First-principles data

Si vacancy near the SiO2/4H-SiC(0001) and (000-1) interfaces, site bound to 4 C in 4H-SiC, 1.3 Å from interface 2, where its (000-1) carbon face meets SiO2 by HSE (remark: one site in one model; the defect moves or rebonds away from this site; this method missed its lab check) → +2/+1 CTL referenced to the 4H-SiC VBM 1.19 eV, +2/+1 charge-transition level with respect to the 4H-SiC CBM, positive below it 1.94 eV, trap energy ET − EV for the +2/+1 transition, with respect to the a-SiO2 valence band 3.56 eV, conduction band minimum of amorphous SiO2 minus the (+2/+1) charge transition level 3.91 eV, +1/-1 CTL referenced to the 4H-SiC VBM 2.55 eV, +1/-1 charge-transition level with respect to the 4H-SiC CBM, positive below it 0.58 eV